First-principles data

A neutral Bi vacancy in LiSrBi (Pnma) (24-atom cell, from the pure elements) was studied in DFT-PBEsol, where its E_form equals 3.59 eV.